Computed values

Compound, Symmetry, System, Method, Remark, Result
GaAl3P4, P-43m, "interstitial B, an ordered alloy", r2SCAN, -, "net atomic charge of B from Bader analysis, defect charge state +3 0.30 e; net atomic charge of B from Bader analysis, defect charge state +1 0.13 e; net atomic charge of B from Bader analysis, defect charge state 0 0.21 e; net atomic charge of B from Bader analysis, defect charge state -1 -0.62 e"
C-type Y₂O₃, -, interstitial boron, r2SCAN, this charge state isn't settled, "net atomic charge of B from Bader analysis, defect charge state -2 -0.65 e; net atomic charge of B from Bader analysis, defect charge state -3 -1.06 e"